Simulation summary

Compound & System & Theory & Closest P···H contact, P of the molecule to H of the surface [Å] \\
\hline
Si(100)-(2×1) with two H per dimer, one on each dimer atom & (tert-butyl)phosphine adsorbed, slab cell with a surface area of 1.18 nm² & r2SCAN+rVV10 & 2.88 \\
Ge(100)-(2×1) with two H per dimer, one on each dimer atom & PCl3 adsorbed, slab cell with a surface area of 1.28 nm² & r2SCAN+rVV10 & 2.54 \\